Computed values

| Crystal | Space group | System | Method | Electron affinity χ [eV] |
|---|---|---|---|---|
| Mg3WO6 | P21/c | (010) surface, 10.6 Å film | MS1 | 2.73 |
| PtSe4Te | - | 2D slab | r²SCAN | 4.56 |
| SbSeO | C2 | sheet, 4 layers | r²SCAN+D3(BJ) | 3.65 |
| BiClF2 | Cmcm, orthorhombic | (001) surface, t_film = 14.3 Å | HSE | 4.34 |
| InSiS3 | P-31m | sheet, 1 layer | LDA | 4.48 |
| Cd3ZnS3Te | R3m | (11-20) surface, 4.1 Å film | GGA-PBEsol | 4.60 |
| CdMg2Se2Te | Cmc2_1, orthorhombic | (100) surface, t_film = 19.6 Å | r²SCAN | 3.44 |
| ordered Cd0.25Zn0.75S | Pmn2_1, orthorhombic | (100) surface, t_film = 9.6 Å | GGA-PBEsol | 3.85 |
| Al2NP | Cm, monoclinic | (010) surface, t_film = 6.9 Å | r²SCAN | 3.49 |
| KGeF3 | - | (100) film, about 14 Å thick (on the ordered crystal's own axes), with Rb for the outermost K | r²SCAN | 1.03 |
| Mo3Nb2Se10 | Cm, monoclinic | 2D slab, 1 monolayer | r²SCAN+D3(BJ) | 5.39 |
| gamma-NOTa | - | (001) surface, t_film = 19.2 Å | optB88-vdW | 4.42 |